Simulation summary

B3LYP-D4/C-PCM gives the second transition state in the aqueous cleavage of the Ge-Ge bond of Ge(GeH3)(OH)2-GeH3 (a cluster model of germanium) by HF (2 further explicit waters, etchant at 1 mol/L, direct path with no adduct; at this point: H transfer) a Ge-Ge distance (bond to the leaving group) of 4.186 Å and a magnitude of the imaginary frequency of 306 cm-1.

B3LYP-D4/C-PCM gives the intermediate in the aqueous oxidation of the Ge-Ge bond of Ge(GeH3)(OH)2-GeH3 (a cluster model of germanium) by H2SO5 (3 further explicit waters, etchant at 1 mol/L, its parts already together, multistep oxidation; at this point: adduct) a Ge-Ge distance (bond to the leaving group) of 2.448 Å.